First-principles data

r²SCAN run on LaHf4N6 (Cmcm, no. 63) finished: minimum hafnium–nitrogen bond distance d_min = 2.04 Å, minimum lanthanum–nitrogen bond distance d_min = 2.46 Å
r²SCAN run on La3Mg2Zn9 (Immm, no. 71) finished: zz component of the Mg electric-field-gradient tensor in its principal axis system = -0.32 ×10²¹ V/m², quadrupole asymmetry parameter for magnesium = 0.45, modulus of the magnesium nuclear quadrupole coupling e²Qq/h = 1.52 MHz, highest zero-field quadrupole resonance frequency of the Mg nuclei = 0.439 MHz
r²SCAN run on Cu2ZnZrS4 (I-42m) finished: electron DOS effective mass = 2.0 m₀, conduction band effective density of states Nc at 300 K = 7.1e+19 cm^-3, splitting between the lowest and second-lowest conduction bands = 0.21 eV, valence-band hole effective mass = 2.9 m₀, DOS effective mass m*_DOS (holes) = 7.8 m₀, effective valence band density of states (300 K) = 5.4e+20 cm^-3
r²SCAN run on La4Cu3O4S4 (I-42m, no. 121) finished: volume-normalised absorption cross-section of a small spherical particle in water over 400–700 nm = 1.7 μm²/μm³, volume-normalised absorption cross-section of a small spherical particle in water over 700–1350 nm = 1.2 μm²/μm³